First-principles data

- a-TiO2 with a surface OH coverage of 4.1 per nm², reaction O-H* + TiCl4 → O-TiCl3* + HCl at a full inhibitor layer of bis(dimethylamino)dimethylsilane (bound by SiMe2(NMe2)2 + H* → SiC4H12N* + C2H7N; 2.0 per nm²), supercell area 1.46 nm², p_gas = 10 Pa: transition-state theory on rev-vdW-DF2//r2SCAN+rVV10 (remark: not checked against measurements; from a constrained structure, not a true saddle; one patch of a glass that a learned potential made; the products lie above the transition state; with estimated vibrations) log10 of the net rate per site in s⁻¹ at 150 °C, ignoring competing reactions -2.5, log10 of the net rate per site in s⁻¹ at 250 °C, ignoring competing reactions -1.5, log10 of the net rate per site in s⁻¹ at 350 °C, ignoring competing reactions -0.9
- Ge on Mo's site in free-standing monolayer 2H-MoTe2: HSE06 (remark: such sites, shapes and spins missed their lab check) shortest Ge–Te interatomic distance at charge -2 2.67 Å, q_Bader(Ge), charge state -2 0.39 e